Computed values

1. rock-salt ZrC in Fm-3m, Cd substituting for Zr, 25% Cd: LAK density of states within about 0.4 eV of the Fermi level 0.309 states/eV per atom
2. O1 Sc3 Sn1 in Pm$\bar{3}$m, substitutional H impurity at the O site, 1 in 8: PBEsol substitution energy 4.7 eV
3. Cu3AsS4 in P-43m, P substituting for S, 1 in 16: r2SCAN density of states within about 0.4 eV of the Fermi level 0.371 states/eV per atom
4. ordered Hf$_{0.6}$Ti$_{0.4}$S$_2$ in C2/m, freestanding sheet, 1 layer: r2SCAN+D3(BJ) mean distance to the nearest neighbour 2.469 Å, height between the outermost atoms 2.934 Å, lattice constant a 3.559 Å, lattice constant b 30.70 Å
5. Cd2Sn2Bi3Sb in C2: BEEF-vdW density of states within about 0.4 eV of the Fermi level 0.143 states/eV per atom
6. Co2 Sc3 Zr2, (001)-oriented film, about 15 Å thick (on the ordered crystal's own axes): rev-vdW-DF2 density of states within about 0.2 eV of the Fermi level 1.307 states/eV per atom
7. Pd3 S2 Sn2 in I2$_1$3, substitutional Sb impurity at the Sn site, 1 in 8: PBEsol density of states within about 0.4 eV of the Fermi level 0.360 states/eV per atom
8. SnSi6CGe6 in P1, neutral Ge vacancy (site 2 of 6), 28-atom cell: AM05 density of states within about 0.4 eV of the Fermi level 0.195 states/eV per atom
9. Fe8 Mo3 Ru1 in P3m1, neutral Fe-site vacancy (site 4 of 4), 36-atom cell, from the pure elements: MACE-MPA-0 (machine-learned potential) defect formation energy 1.5 eV
10. Zr3SiN in Cmcm: HSE06 density of states within about 0.4 eV of the Fermi level 0.361 states/eV per atom
11. CdI2-type titanium ditelluride, substitutional Pt impurity at the Ti site, 1 in 9: vdW-DF-cx density of states within about 0.4 eV of the Fermi level 0.531 states/eV per atom
12. Co3 Si1 in I4/mmm: PBEsol density of states within about 0.2 eV of the Fermi level 1.197 states/eV per atom, mean Fermi velocity 2.113 10⁵ m/s, spin polarisation near the Fermi level -35.57 %, largest spin moment on one atom 1.254 μB
13. CaPd6Cu6 in C2/m, neutral Cu-on-Pd antisite (site 3 of 3), 26-atom cell: PBEsol density of states within about 0.4 eV of the Fermi level 0.373 states/eV per atom
14. Au2 Mg1 Sn1(110) surface in Fm$\bar{3}$m, 7.1 Å film: r2SCAN+SOC work function 4.4 eV
15. ordered ScTe$_{0.5}$Se$_{0.5}$ in R$\bar{3}$m, neutral Te-site vacancy, 28-atom cell, from the pure elements: PBEsol defect formation energy 3.3 eV
16. Nb1 Si2 Ta2 in P4/mbm: WC (remark: doubtful: it includes the strain energy of another functional's geometry) energy of mixing from Nb3Si2 and Ta3Si2 in the P4/mbm structure 15.98 meV/atom